compound; space group; system; theory; remark; result; lab value
GeSi3; P-4m2; (100)-plane biaxial strain: +1%; GFN1-xTB (tight binding); -; volume 22.9 Å3/atom; -
ZnBe3O4; Amm2; uniaxial strain ε = +0.75% along [010]; MACE-MPA-0 (machine-learned potential); -; volume 8.7 Å3/atom; -
ZnCd3Te2Se2; Cmm2; -; B3LYP; -; calculated Eg (direct) 1.901 eV; -
Sr2BN2Br; R-3m; (0001)-plane biaxial strain: -1%; r²SCANh; -; calculated Eg (direct) 4.167 eV; -
BiNb2TaO10; P-4; -; PET-OMat-S+D3(BJ) (machine-learned potential); -; volume 14.2 Å3/atom; -
NbW2Hf2N5; Cm; fixed Hf2Ti2NbN5 cell; DFT-PBEsol; -; "mean nearest-neighbour (NN) spacing 2.137 angstrom; average W-site bond length (6 nearest neighbors) 2.197 angstrom"; -
Mn4Co4CN; P4/mmm; -; MACE-MPA-0 (machine-learned potential); -; volume 10.5 Å3/atom; -
Ga3As2Sb; Imm2; -3% biaxial strain in the (100) plane; DFT-PBE; -; volume 24.7 Å3/atom; -
PtVSe4; C2/m; (100)-plane biaxial strain: -2.4%; optB88-vdW; -; net magnetic moment μ 0.19 μ_B/atom; -
ReZrNb2; P2/m; -; MACE-MPA-0 (machine-learned potential); -; incompressibility 207 GPa; -
HfSeO; -; two-dimensional (2D) nanosheet, biaxial strain ε∥ = +1%; DFT-PBEsol; doubtful; electron affinity 2.52 eV; -
Al2SeS; P3m1; -; PBE+D3(BJ); -; "elastic constant C33 36.29 GPa; elastic constant C44 9.27 GPa"; -
ZnMgO2; C2/m; -; DFT-PBEsol; -; "lowest ω_opt(Γ) (< 0 if imaginary) 146.9 1/cm; average electronic part of the relative permittivity 4.140; n_avg (long-wavelength limit, mean over directions) 2.035"; -
1T-SnSe2; -; -; DFT (LDA); -; calculated band gap Eg 0.19 eV; band gap 1.02 eV
Bi6LiSe8; R-3; -; GFN1-xTB (tight binding); -; lowest ω_opt(Γ) (< 0 if imaginary) 39.85 1/cm; -
ScLaSi2O7; C2; fixed LaLuSi2O7 cell; revPBE; doubtful; harmonic mean of the directional hole effective masses 2.175 m_0; -
CdSnS2; R-3m; -; MACE-MPA-0 (machine-learned potential); -; E_f -0.45 eV atom⁻¹; -
AgHf2; Fmmm; -; SevenNet-l3i5 (machine-learned potential); -; volume 20.8 Å3/atom; -
Mo2S3Se; C2/m; (100)-plane biaxial strain: -0.8%; PET-MAD-S 1.6+D3(BJ) (machine-learned potential); -; "energy relative to the unstrained structure 2.146 meV per atom; mean biaxial stress (tension positive) -2.296 GPa"; -
TiZrPb2O6; P4mm; -; DFT-PBEsol; -; calculated Eg (direct) 2.084 eV; -
WTaS3Se; -; two-dimensional (2D) nanosheet, +2% in-plane uniaxial strain perpendicular to the shortest lattice vector; DFT-PBEsol; doubtful; electron work function 5.68 eV; -
AgIn; P-6m2; +2% biaxial strain in the (11-20) plane, other dimensions held; r²SCAN+rVV10; -; "density of electronic states g(E) within roughly 0.2 eV on either side of the Fermi level 0.274 states/eV per atom; Fermi velocity averaged over the Fermi surface 11.80 10⁵ m/s"; -
Mn2LaGe2; I4/mmm; nonmagnetic calculation; DFT (r2SCAN); -; calculated band gap Eg 0.00 eV; -
Hf3Ge3N8; Imm2; -; DFT-PBEsol; -; lowest ω_opt(Γ) (< 0 if imaginary) 73.80 1/cm; -